With r2SCAN meta-GGA, we obtain for ordered Ge0.5SnSi1.5N4 (Pm) a bulk modulus B of 185 GPa.
Calculations on a CoB(001) slab (Pnma) (d_slab = 3.9 Å) with DFT (PBEsol) yield an average nearest-neighbor distance of 1.861 angstrom, a film thickness measured between the outermost atomic centers of 2.668 angstrom and a smallest interatomic separation of 1.739 angstrom.
Calculations on a two-dimensional (2D) nanosheet of HfSTe (P3m1) (layer count 4) with PBE+D3(BJ) (remark: doubtful) yield a work function φ of 4.6 eV.
With DFT (PBE), we obtain for Rb2Pb2Sn2O7 (P-3) (remark: doubtful: it includes the strain energy of another functional's geometry) a formation enthalpy of -1.3 eV/atom.